| compound | space group | system | functional | remark | result |
|---|---|---|---|---|---|
| AgAl5 | P3m1 | neutral B in an interstitial position, periodic cell with 48 atoms | rev-vdW-DF2 | - | DOS within ~0.4 eV of E_F 0.368 states/eV per atom |
| ordered Si0.5Ge0.125Sn0.375 | Pmm2 | Ga on the Si site (site 3 of 3), 1/16 substitution | r2SCAN | - | DOS within ~0.4 eV of E_F 0.162 states/eV per atom |
| CoCu3In6 | P3m1 | neutral Co self-interstitial, periodic cell with 30 atoms | r²SCAN+rVV10 | - | DOS within ~0.4 eV of E_F 0.311 states/eV per atom; spin polarisation in the vicinity of the Fermi level -6.74 %; total magnetization of the cell 2.768 μ_B; largest single-site spin moment (m_max) 1.479 μ_B |
| Mg3Ga | P-6m2 | neutral Ga monovacancy, periodic cell with 48 atoms | MS0 | - | DOS within ~0.4 eV of E_F 0.373 states/eV per atom |
| 1T-TiS2 | P-3m1 | Ru substituting for Ti, 1 in 9 | rVV10 | doubtful: the moment doesn't fit the electron count, so bands are partly filled on this k-mesh | DOS within ~0.4 eV of E_F 0.336 states/eV per atom; spin polarisation in the vicinity of the Fermi level -8.92 %; total magnetization of the cell 0.841 μ_B; largest single-site spin moment (m_max) 0.441 μ_B |
| Sc2InS4 | I41/amd | - | mBEEF | - | DOS within ~0.4 eV of E_F 0.361 states/eV per atom |
| Ti3Nb3Ir2 | R32 | neutral Nb on the Ir site, periodic cell with 32 atoms | MS-PBEl | - | DOS within ~0.4 eV of E_F 0.913 states/eV per atom |
| HfTi3VN5 | R3m | - | PBEsol | - | DOS within ~0.4 eV of E_F 0.473 states/eV per atom |
| WMn2 | P63/mmc | - | HSE06 | - | DOS within ~0.4 eV of E_F 0.731 states/eV per atom; G_H 86.17 GPa; Hill Young's modulus E_H 238.2 GPa; second-order elastic constant C11 453.8 GPa; second-order elastic constant C12 279.5 GPa; second-order elastic constant C13 247.0 GPa |
| La9ScSn2 | P4/mmm | - | PBEsol | - | DOS within ~0.4 eV of E_F 1.281 states/eV per atom |
| Nb5Pd2 | I4/mmm | neutral C in an interstitial position, periodic cell with 35 atoms | PBEsol | - | DOS within ~0.4 eV of E_F 0.851 states/eV per atom |
| β1-trinickel silicide | - | Pd on the Si site, 1/8 substitution | HSE06 | - | DOS within ~0.4 eV of E_F 0.283 states/eV per atom; spin polarisation in the vicinity of the Fermi level 10.75 %; total magnetization of the cell 6.166 μ_B; largest single-site spin moment (m_max) 0.399 μ_B |
| Ca6FeN5 | P63/mcm | neutral Fe on the Ca site, periodic cell with 24 atoms | MS0 | doubtful: the cells may differ in a second way, such as a distortion that only some of them made, so their differences needn't come from the stated change | DOS within ~0.4 eV of E_F 0.103 states/eV per atom |
| La3IrPt | C2/m | Cu on the Pt site, 1/6 substitution | rev-vdW-DF2 | - | DOS within ~0.4 eV of E_F 0.767 states/eV per atom |
| ZrMoN2 | R-3 | Nb substituting for Zr (site 2 of 2), 1 in 12 | TM | - | DOS within ~0.4 eV of E_F 0.327 states/eV per atom |
| Pd5AuIn3 | P63/mcm | - | vdW-DF-C09 | - | DOS within ~0.4 eV of E_F 0.353 states/eV per atom |
| ZrAgInSn | Pmmm | - | r2SCAN | - | DOS within ~0.4 eV of E_F 0.364 states/eV per atom; energy of mixing ΔE_mix (reference states: ZrAgIn2 and ZrAgSn2, both in space group P4/mmm) -21.43 meV/atom |
| Ga5AsNSb3 | Cm | - | PBEsol | - | DOS within ~0.4 eV of E_F 0.114 states/eV per atom |
| Mg2Ga | P-62m | Li on the Mg site (next to 6 Ga and 6 Mg), 1/24 substitution | r²SCAN-L | - | DOS within ~0.4 eV of E_F 0.383 states/eV per atom |
| Ir2Rh | Immm | Fe on the Rh site, 1/9 substitution | r²SCAN+rVV10 | - | DOS within ~0.4 eV of E_F 0.962 states/eV per atom; spin polarisation in the vicinity of the Fermi level 5.67 %; largest single-site spin moment (m_max) 3.164 μ_B |
| MoSe3 | Cmcm | - | rVV10 | - | DOS within ~0.4 eV of E_F 0.613 states/eV per atom; G_H 20.59 GPa; Hill Young's modulus E_H 51.75 GPa; Poisson's ratio (Hill) 0.257 |
| VTa2NbC4 | R-3m | Mo substituting for Nb, 1 in 4 | HISS | - | DOS within ~0.4 eV of E_F 0.270 states/eV per atom |
| TiMo2 | I4/mmm | Zr on the Ti site, 1/9 substitution | HSE06 | - | DOS within ~0.4 eV of E_F 0.695 states/eV per atom |
| Hf2Zr3Al | Amm2 | - | LAK | - | DOS within ~0.4 eV of E_F 0.751 states/eV per atom |
| h-TiAl2 | - | Ru on the Al site (site 1 of 3), doped with 12.5% ruthenium | LDA | - | DOS within ~0.4 eV of E_F 0.726 states/eV per atom |
| Pd2Au8Al | P-1 | neutral Au monovacancy (site 1 of 4), periodic cell with 33 atoms | HSE06 | - | DOS within ~0.4 eV of E_F 0.286 states/eV per atom |
| KLaTa2O6 | Fm-3m | - | LDA | - | DOS within ~0.4 eV of E_F 0.305 states/eV per atom |
| ordered W3Se0.5S1.5 | Amm2 | - | rev-vdW-DF2 | - | DOS within ~0.4 eV of E_F 0.740 states/eV per atom |
| PdAuAg6 | P-6m2 | Zn substituting for Au, 1 in 6 | HSE06 | - | DOS within ~0.4 eV of E_F 0.220 states/eV per atom |
| 1T-zirconium ditelluride | - | Ga on the Zr site, doped with 25% gallium | GAM | - | DOS within ~0.4 eV of E_F 0.444 states/eV per atom |
| Pd2Ge | I4/mmm | neutral Ge monovacancy, periodic cell with 24 atoms | PBEsol | - | DOS within ~0.4 eV of E_F 0.321 states/eV per atom |
| Ba2Ti5O9 | P4/mmm | - | MVS | - | DOS within ~0.4 eV of E_F 0.342 states/eV per atom |